DFT results

Al2PbSnO6 (#25)
functional: SevenNet-l3i5 (machine-learned potential)
remark: without LO-TO splitting
highest zone-center phonon frequency: 761 cm-1

WRu2N3 (P-6m2)
functional: PET-OMat-S (machine-learned potential)
remark: without LO-TO splitting
highest zone-center phonon frequency: 651 cm-1

Ge2Si (#12), P = 4 GPa
functional: GFN1-xTB (tight binding)
remark: without LO-TO splitting
highest zone-center phonon frequency: 424 cm-1

LiCrRu2 (Fm-3m)
functional: DFT-PBE
remark: without LO-TO splitting
highest zone-center phonon frequency: 501 cm-1